First-principles data

[r2SCAN+rVV10] hydrogen-terminated Si(001)-2×1 surface, in-plane strain +1.5% (positive = tensile), neutral Pb atom on Si's site, surface cell area 2.44 nm² (remark: this method missed its lab check): energy of the atom in the sixth layer relative to the ninth layer = -0.02 eV
[RPBE//r2SCAN+rVV10] clean Si(001)-2×1, calculated in a cell of four dimers, neutral In atom on Si's site, 1.18 nm² cell (remark: r2SCAN+rVV10 missed its lab check; may include the trapping of the dopant's carrier): energy of the atom in the sixth layer relative to the ninth layer = -0.05 eV